Calculated properties

LAK predicts that GeSSe (space group #186) has a harmonic average of the effective mass of holes over crystal directions of 0.589 mₑ.
r2SCAN predicts that AlLu3O6 (space group #36) (+2.4% biaxial strain in the (100) plane) (remark: doubtful) has a harmonic average of the effective mass of holes over crystal directions of 1.837 mₑ.
TASK gives Al2BaO6Ti (space group #123) a harmonic average of the effective mass of holes over crystal directions of 1.974 mₑ.
LDA gives BaCl4Pb (space group #123) a harmonic average of the effective mass of holes over crystal directions of 1.281 mₑ, an arithmetic mean of the Voigt and Reuss shear moduli of 13.81 GPa, a Young's modulus (Voigt–Reuss–Hill average) of 38.00 GPa, an elastic modulus C11 of 69.43 GPa and an elastic modulus C12 of 45.05 GPa.
r2SCAN gives SnCl2F (space group I4/mmm) (remark: doubtful) a harmonic average of the effective mass of holes over crystal directions of 0.536 mₑ.
r²SCAN+D3(BJ) gives C10H10O4S2 (space group #2) (at 8 GPa) a harmonic average of the effective mass of holes over crystal directions of 0.983 mₑ.
r2SCAN gives YbSbO4 (space group I41/amd) (remark: 4f levels left out) a harmonic average of the effective mass of holes over crystal directions of 1.728 mₑ, an arithmetic mean of the Voigt and Reuss shear moduli of 52.96 GPa, a Young's modulus (Voigt–Reuss–Hill average) of 141.9 GPa, an elastic modulus C11 of 247.6 GPa and an elastic modulus C12 of 67.99 GPa.
MS2 predicts that 4H-CSi (+1.5% shear strain between [1-100] and [11-20]) has a harmonic average of the effective mass of holes over crystal directions of 0.718 mₑ. As measured, unstrained CSi (4H, P63mc) has a hole mass of 1 m_e (300 K).
OFR2 predicts that Pt2Se8SnZr (space group #12) has a harmonic average of the effective mass of holes over crystal directions of 0.487 mₑ.
mBEEF gives C46H54Si2 (space group #2) (at 2 GPa) a harmonic average of the effective mass of holes over crystal directions of 2.167 mₑ.
PBEsol gives Mg4O16Te3W (space group #5) (-3% biaxial strain in the (001) plane) a harmonic average of the effective mass of holes over crystal directions of 4.736 mₑ, a strain energy per atom of 18.14 meV atom⁻¹ and an average in-plane stress (σ_xx + σ_yy)/2 (tensile > 0) of -8.907 GPa.
r²SCAN+D3(BJ) predicts that WSSe (space group Pm) (+2.25% uniaxial strain along [001], other dimensions held) has a harmonic average of the effective mass of holes over crystal directions of 0.800 mₑ.